Calculated properties

the gas-phase dissociation GaMe2Et → GaMe2 + C2H5 was studied in ωB97M-V//ωB97X-D3(BJ) (remark: not checked against measurements), where its bond cleavage energy at 0 K equals 3.00 eV.

the Al(SiH3)2 + SiH3 dissociation channel of the isolated Al(SiH3)3 molecule was studied in B2GP-PLYP-D3(BJ)//ωB97X-D3(BJ) (remark: not checked against measurements), where its bond cleavage energy at 0 K equals 2.81 eV.

the dissociation of gaseous AlS into Al and S atoms was studied in r2SCAN-D4//ωB97X-D3(BJ) (remark: not checked against measurements), where its bond cleavage energy at 0 K equals 4.40 eV.

the gas-phase dissociation GaCl2(Me-amd) → GaCl(Me-amd) + Cl (Me-amd: N,N'-dimethylacetamidinato) was studied in ωB97M-V//ωB97X-D3(BJ) (remark: not checked against measurements), where its bond cleavage energy at 0 K equals 4.52 eV.

the AlCl2 + SiH3O dissociation channel of the isolated AlCl2(OSiH3) molecule was studied in CCSD(T)//ωB97X-D3(BJ) (remark: not checked against measurements), where its bond cleavage energy at 0 K equals 5.81 eV.

Within B2GP-PLYP-D3(BJ)//ωB97X-D3(BJ), the gas-phase dissociation AlMe2(NEtMe) → AlMe2 + NEtMe (remark: not checked against measurements) is found to have a bond cleavage energy at 0 K of 4.04 eV.

Within PBE0-D3(BJ)//ωB97X-D3(BJ), the gas-phase dissociation Si(SiH3)F → Si(SiH3) + F (remark: not checked against measurements) is found to have a bond cleavage energy at 0 K of 5.77 eV.

C2N2 → NCC + N (gas phase) (parent molecule: cyanogen) was studied in CCSD(T)//ωB97X-D3(BJ) (remark: not checked against measurements), where its bond cleavage energy at 0 K equals 8.55 eV.